Calculated properties

r²SCAN's bands fitted to HSE06's (with spin-orbit coupling) gives AgBI4 (space group I-4) (temperature: 300, bands: hse06, carriers: holes, doping: 19) a bandgap of the input band structure (HSE06 with SOC) of 3.45 eV.
r²SCAN's bands fitted to HSE06's (with spin-orbit coupling) gives β-trisilicon tetranitride (temperature: 300, bands: hse06, carriers: electrons, doping: 19) a bandgap of the input band structure (HSE06 with SOC) of 5.79 eV.
r²SCAN's bands fitted to HSE06's (with spin-orbit coupling) predicts that Ba2TiSnO6 (space group Fm-3m) (temperature: 600, bands: hse06, carriers: electrons, doping: 21) has a bandgap of the input band structure (HSE06 with SOC) of 4.48 eV.
r²SCAN's bands fitted to HSE06's (with spin-orbit coupling) gives Ga1 N2 P1 (space group Cc, no. 9) a bandgap of the input band structure (HSE06 with SOC) of 2.97 eV.
r²SCAN's bands fitted to HSE06's (with spin-orbit coupling) predicts that Li1 Rh1 S2 (space group P-3m1, no. 164) (temperature: 300, bands: hse06, carriers: holes, doping: 19) has a bandgap of the input band structure (HSE06 with SOC) of 1.94 eV.
r²SCAN's bands fitted to HSE06's (with spin-orbit coupling) gives Cl1 I1 Zn1 (space group P4$_{2}$/nmc, no. 137) (temperature: 300, bands: hse06, carriers: holes, doping: 19) a bandgap of the input band structure (HSE06 with SOC) of 3.65 eV.
r²SCAN's bands fitted to HSE06's (with spin-orbit coupling) predicts that Cd1 Ge1 Li2 Te4 (space group I-42m, no. 121) has a bandgap of the input band structure (HSE06 with SOC) of 1.27 eV.
r²SCAN's bands fitted to HSE06's (with spin-orbit coupling) gives antiperovskite Sr$_{3}$BiN a bandgap of the input band structure (HSE06 with SOC) of 0.58 eV.
r²SCAN's bands fitted to HSE06's (with spin-orbit coupling) predicts that Al1 Ga1 S2 (space group P3m1, no. 156) (temperature: 300, bands: hse06, carriers: holes, doping: 19) has a bandgap of the input band structure (HSE06 with SOC) of 2.14 eV.
r²SCAN's bands fitted to HSE06's (with spin-orbit coupling) gives Be2 Cu1 Ga1 S4 (space group I-4, no. 82) (temperature: 300, bands: hse06, carriers: holes, doping: 19) a bandgap of the input band structure (HSE06 with SOC) of 3.35 eV.
r²SCAN's bands fitted to HSE06's (with spin-orbit coupling) predicts that tetragonal silver monoiodide (space group P4/nmm, no. 129) has a bandgap of the input band structure (HSE06 with SOC) of 1.94 eV.
r²SCAN's bands fitted to HSE06's (with spin-orbit coupling) gives ScInSe2 (space group R-3m) (temperature: 600, bands: hse06, carriers: electrons, doping: 19) a bandgap of the input band structure (HSE06 with SOC) of 0.44 eV.
r²SCAN's bands fitted to HSE06's (with spin-orbit coupling) predicts that Al4 Ga2 O9 (space group P-3c1, no. 165) (temperature: 300, bands: hse06, carriers: holes, doping: 19) has a bandgap of the input band structure (HSE06 with SOC) of 6.59 eV.
r²SCAN's bands fitted to HSE06's (with spin-orbit coupling) predicts that wurtzite BeO (space group P63mc) (temperature: 300, bands: hse06, carriers: holes, doping: 19) has a bandgap of the input band structure (HSE06 with SOC) of 9.57 eV.
r²SCAN's bands fitted to HSE06's (with spin-orbit coupling) predicts that MoSe2 (space group P63/mmc) has a bandgap of the input band structure (HSE06 with SOC) of 1.10 eV.
r²SCAN's bands fitted to HSE06's (with spin-orbit coupling) predicts that cubic trihafnium tetranitride (space group I-43d, no. 220) (temperature: 300, bands: hse06, carriers: electrons, doping: 19) has a bandgap of the input band structure (HSE06 with SOC) of 1.83 eV.
r²SCAN's bands fitted to HSE06's (with spin-orbit coupling) predicts that Al1 N2 P1 (space group Cc, no. 9) (temperature: 300, bands: hse06, carriers: holes, doping: 19) has a bandgap of the input band structure (HSE06 with SOC) of 3.15 eV.
r²SCAN's bands fitted to HSE06's (with spin-orbit coupling) predicts that 3R-copper aluminum dioxide (temperature: 300, bands: hse06, carriers: holes, doping: 19) has a bandgap of the input band structure (HSE06 with SOC) of 3.47 eV.
r²SCAN's bands fitted to HSE06's (with spin-orbit coupling) gives Cu2 Mg2 Se3 (space group R-3m, no. 166) (temperature: 300, bands: hse06, carriers: holes, doping: 19) a bandgap of the input band structure (HSE06 with SOC) of 2.03 eV.
r²SCAN's bands fitted to HSE06's (with spin-orbit coupling) gives Cs1 Cu1 O2 (space group Cmcm, no. 63) a bandgap of the input band structure (HSE06 with SOC) of 3.06 eV.
r²SCAN's bands fitted to HSE06's (with spin-orbit coupling) predicts that Se4 Te1 Zn5 (space group I-4m2, no. 119) (temperature: 300, bands: hse06, carriers: holes, doping: 19) has a bandgap of the input band structure (HSE06 with SOC) of 1.84 eV.
r²SCAN's bands fitted to HSE06's (with spin-orbit coupling) gives Cs1 Cu3 O2 (space group P-3m1, no. 164) (temperature: 300, bands: hse06, carriers: holes, doping: 19) a bandgap of the input band structure (HSE06 with SOC) of 2.84 eV.
r²SCAN's bands fitted to HSE06's (with spin-orbit coupling) predicts that Ge2AsP3 (space group Pnma) (temperature: 300, bands: hse06, carriers: holes, doping: 19) has a bandgap of the input band structure (HSE06 with SOC) of 1.66 eV.
r²SCAN's bands fitted to HSE06's (with spin-orbit coupling) predicts that HgZn4Te5 (space group Imm2) (temperature: 300, bands: hse06, carriers: electrons, doping: 19) has a bandgap of the input band structure (HSE06 with SOC) of 1.40 eV.
r²SCAN's bands fitted to HSE06's (with spin-orbit coupling) gives MoSeS (space group R3m) (temperature: 300, bands: hse06, carriers: holes, doping: 19) a bandgap of the input band structure (HSE06 with SOC) of 1.09 eV.
r²SCAN's bands fitted to HSE06's (with spin-orbit coupling) predicts that Cu2 Pd1 Te4 W1 (space group P-42m, no. 111) (temperature: 300, bands: hse06, carriers: electrons, doping: 19) has a bandgap of the input band structure (HSE06 with SOC) of 0.80 eV.
r²SCAN's bands fitted to HSE06's (with spin-orbit coupling) gives Sc1 Se2 Tl1 (space group R-3m, no. 166) (temperature: 600, bands: hse06, carriers: electrons, doping: 19) a bandgap of the input band structure (HSE06 with SOC) of 0.88 eV.
r²SCAN's bands fitted to HSE06's (with spin-orbit coupling) predicts that chrysoberyl (beryllium aluminium oxide) (temperature: 300, bands: hse06, carriers: holes, doping: 19) has a bandgap of the input band structure (HSE06 with SOC) of 8.33 eV.
r²SCAN's bands fitted to HSE06's (with spin-orbit coupling) gives Lu2 Mg1 Se4 (space group R-3m, no. 166) (temperature: 300, bands: hse06, carriers: holes, doping: 19) a bandgap of the input band structure (HSE06 with SOC) of 2.53 eV.
r²SCAN's bands fitted to HSE06's (with spin-orbit coupling) gives Be4 Se5 Zn1 (space group R3m, no. 160) (temperature: 300, bands: hse06, carriers: holes, doping: 19) a bandgap of the input band structure (HSE06 with SOC) of 2.90 eV.
r²SCAN's bands fitted to HSE06's (with spin-orbit coupling) gives Cu1 Ga1 I4 (space group I-4, no. 82) (temperature: 300, bands: hse06, carriers: holes, doping: 19) a bandgap of the input band structure (HSE06 with SOC) of 2.51 eV.
r²SCAN's bands fitted to HSE06's (with spin-orbit coupling) predicts that 1T-SnSe2 (space group P-3m1) has a bandgap of the input band structure (HSE06 with SOC) of 1.07 eV.